Calculated properties

- the reaction Ta(CH3OH)(CH3O)(NH2)* → Ta(CH3O)(NH2)* + CH3OH* on N-terminated ε-TaN(10-11): RPBE//rev-vdW-DF2 (remark: this method puts whole depositions too far uphill) ΔEr (each adsorbed species calculated separately) -0.48 eV
- adsorbate-free RuO2(110), etch step *OH + *OH → *O + H2O(g) (H2O forming from OH and a neighbouring OH; once the site has reacted with 2 HF), 1.18 nm² surface cell: rev-vdW-DF2//r2SCAN+rVV10 (remark: not checked against measurements; its electronic state is in doubt; other bonds change too; r2SCAN+rVV10's magnetism here may be an artefact; the initial surface may have a lower form) ΔE_rxn including desorption of the products 2.80 eV, reaction energy to separated products at the most favourable site found 1.82 eV, E_rxn to the adsorbed product state 0.72 eV
- β-Si3N4(0001) with 6.0 NH2 and 6.0 NH per nm², reaction N-H* + N-Sn(NMe2)3* → (N)2Sn(NMe2)2* + HNMe2 (later ligand exchange; following N-H* + Sn(NMe2)4 → N-Sn(NMe2)3* + HNMe2; the grafted Sn is bonded to one NH of the surface), 1.50 nm² cell: r2SCAN+rVV10 (remark: not checked against measurements) reaction energy to the infinitely separated products, at the most favorable site found 0.41 eV
- Al(N(CH3)2)2Br* → Al(N(CH3)2)2* + Br* on the Al-terminated D0₂₃ ZrAl3(110) surface: RPBE//rev-vdW-DF2 (remark: this method puts whole depositions too far uphill) ΔEr (each adsorbed species calculated separately) -0.20 eV